With r2SCAN+rVV10, we obtain for Ba2NiTiO6 (R-3m, #166) a volume of 12.6 Å³ per atom.
With r2SCAN, we obtain for Ca3TlO (Pm-3m, #221) a volume of 22.8 Å³ per atom.
Calculations on Li2BeGeO4 (Pc, #7) with r2SCAN yield a volume of 9.3 Å³ per atom.
With r2SCAN+rVV10, we obtain for MgCr2O7 (magnesium bichromate) (R-3, #148) a volume of 15.8 Å³ per atom.